free-standing Hf0.5Zr0.5O2 slab (parent phase: tetragonal P42/nmc, orientation: (110), cation layers: 8), orientation given in the axes of a 3.6 × 3.6 × 5.2 Å cell, Hf planes alternating with Zr planes, 2 H2O per surface, in-plane cell area 26 Å²; LDA on r2SCAN+rVV10 geometries (remark: not checked against measurements; it may have no barrier to the lower form; only metastable); energy relative to the bulk monoclinic (P21/c) phase and free H2O at 0 K: -49.2 meV per cation
a free-standing (111) film of 5 cation layers cut from monoclinic (P21/c) ZrO2, with 6 H2O taken up on each face per 49 Å² cell; r2SCAN+rVV10 (remark: not checked against measurements); energy relative to the bulk monoclinic (P21/c) phase and free H2O at 0 K: -207.9 meV per cation
antipolar Pbca HfO2 (010) slab in vacuum (6 cation layers), 2 adsorbed H2O per face per 50 Å² surface unit cell, indices based on a 10.0 × 5.2 × 5.0 Å unit cell; LDA on r2SCAN+rVV10 geometries (remark: not checked against measurements); energy relative to the bulk monoclinic (P21/c) phase and free H2O at 0 K: 124.2 meV per cation; energy of the crystal that it was cut from relative to the bulk monoclinic (P21/c) phase: 28.9 meV per cation